Simulation summary

α-cristobalite SiO2(101) with 4.9 single silanols per nm², C atom (in C4H12NOSi; bonded to 3 H and C; one of 3 alike) of the adsorbed product of the step O-SiH2(NHtBu)* + OH → O-SiH(NHtBu)(OH)* + H (earlier: SiH2(NHtBu)2 binds at O-H and loses NHtBu as tBuNH2), coverage 0.61 per nm²
functional: r²SCAN+rVV10
remark: the product may have lower forms
length of the C–H bond: 1.09 Å
C-C bond distance: 1.53 Å
height h above the top non-H atom of the adsorbate-free slab: 3.3 Å

baddeleyite-type hafnia, C–Lu defect pair (CO–LuHf), charge +2, spin 1/2, on the O site with 3 Hf at a mean 2.08 Å, about C1 symmetry, nucleus: Hf with 7 O at 2.08 to 2.20 Å, 2.91 Å from the atom with the most spin
functional: PBEsol on HSE06 geometries
remark: the isotropic part lacks core polarization
isotropic hyperfine coupling constant of ¹⁷⁷Hf: 21.8 MHz
¹⁷⁷Hf dipolar HFC A$_{dip}$ (A∥ = A$_{iso}$ + 2A_dip): 2.44 MHz